DFT results

HSE06 run on near-interface N dangling bond back-bonded to two Si and one Al for Si3N4 on polar Al0.25Ga0.75N faces, 1.1 Å into the amorphous Si3N4 from interface 1, the metal face, (0001), of Al0.25Ga0.75N against Si3N4 (remark: one site in one model; shallow levels aren't counted; the carrier is trapped on other atoms nearby) finished: stable charge state at the VBM of Al0.25Ga0.75N = 0.00 e, thermodynamically stable charge state at EF = E_CBM in Al0.25Ga0.75N = -1 e
r2SCAN run on Ga3≡N• dangling bond near the Al2O3/Al0.25Ga0.75N(0001) interface, 1.2 Å inside Al0.25Ga0.75N from interface 2, Al2O3/Al0.25Ga0.75N on the (000-1) N face (remark: one site in one model; shallow levels aren't counted) finished: stable charge state at the VBM of Al0.25Ga0.75N = 0.00 e, thermodynamically stable charge state at EF = E_CBM in Al0.25Ga0.75N = -1 e